tetragonal NaLi3Be4Sb4 in I4mm, tetragonal by r²SCAN → average volume per atom 19.1 Å3/atom
Ta3WRu2 in Imma, (001) surface, 6.7 Å film by HSE → DOS within ~0.2 eV of E_F 0.707 states/eV per atom
(110)-oriented tetragonal TiTaIr2 surface in P4/mmm, tetragonal, 4.1 Å film by r2SCAN+SOC → vacuum work function 4.44 eV
(001)-oriented tetragonal Cu4MnSe4 surface in I-42m, tetragonal, 16.7 Å film by r²SCAN → mean distance to the closest neighbouring atom 2.386 Å, film thickness (nucleus to nucleus) 16.20 Å, minimum nearest-neighbour distance 2.276 Å
orthorhombic Cu2SiSeTe2 in Cmc2_1, orthorhombic by r²SCAN → average volume per atom 24.2 Å3/atom
monoclinic CrGaF4 in C2/c, monoclinic, Pb_{Ga} defect, 1 in 6 by r2SCAN+rVV10 → theoretical maximum gap around the Fermi energy 1.243 eV, theoretical energy separation between the highest filled and lowest empty states 0.000 eV
tetragonal CaMg8 in I4/mmm, tetragonal, Cd_{Mg} defect (next to 1 Ca and 11 Mg), 1 in 24 by r²SCAN → unit cell dimension a 9.652 Å, unit-cell parameter c 4.685 Å, average nearest-neighbor distance at the 12-coordinate dopant site 3.201 Å, atomic volume change ΔΩ/Ω_0 -0.708 %
orthorhombic ordered GaSb0.5As0.5 in Cmmm, orthorhombic by HSE → crystallographic density D_x 5.120 g/cc, mean distance to the closest neighbouring atom 2.516 Å, unit-cell parameter c 4.177 Å, mean nearest-neighbour (NN) distance of gallium for a coordination number of 4 2.566 Å
trigonal Mg3Zn5CdSe9 in P31m, trigonal by PET-MAD-S 1.6 (machine-learned potential) → bulk modulus 54 GPa
(10-10)-oriented trigonal Ti3MoAl2 surface in P-3m1, trigonal, 3.9 Å film by DFT-LDA (remark: doubtful: it includes the strain energy of another functional's geometry) → specific surface energy 2.52 J/m²
orthorhombic IrPdGe2 in Pmn2_1, orthorhombic by PET-OMAD-S (machine-learned potential) → average volume per atom 15.5 Å3/atom
Rh3Ni in I4/mmm, (100) surface, 3.7 Å film by PBEsol+DMFT → theoretical electronic band gap 0.00 eV